| Crystal | Method | Result |
|---|---|---|
| WOF4 + GeH4 → WH(O)F3 + GeH3F (gas-phase ligand exchange) | ωB97X-D3(BJ) | distance between the W and F atoms of the reacting bond in the first reactant 1.85 Å; Mayer's bond order for the reacting tungsten-fluorine bond in the first-listed reactant 1.02; W Hirshfeld charge (first reactant) 1.01 e; Ge–H interatomic distance for the bond undergoing reaction in the second reactant 1.53 Å; Mayer bond order (MBO) of the reactive Ge–H bond in the second reactant 0.96; net atomic charge of Ge in the second reactant from Hirshfeld analysis 0.24 e |
| the gas-phase silylation WOF4 + Si2Cl6 → WO(SiCl3)F3 + SiCl3F | ωB97X-D3(BJ) | distance between the W and F atoms of the reacting bond in the first reactant 1.85 Å; Mayer's bond order for the reacting tungsten-fluorine bond in the first-listed reactant 1.02; W Hirshfeld charge (first reactant) 1.01 e; r_Si–Si (reacting bond, reactant 2) 2.31 Å; Si-Si Mayer bond order (reacting bond, second reactant) 0.90; reaction-site Si charge in the second reactant from Hirshfeld population analysis 0.24 e |